columbium (Im-3m), substitutional Ta solute on the Nb site at a coherent (112) twin boundary, laterally displaced from the ideal structure / RPBE on r2SCAN geometries (remark: not checked against measurements) / segregation energy at the site closest to the fault plane (negative = bound): -0.026 eV
aluminium nitride (P6_3mc), Se replacing N at the I2 fault, (0001) plane,, charge state +1 / PBEsol on r2SCAN geometries (remark: not checked against measurements) / dopant segregation energy at the site closest to the fault plane, taken from the side of the polar fault with the lower dopant energy, negative values meaning segregation is favored: -0.033 eV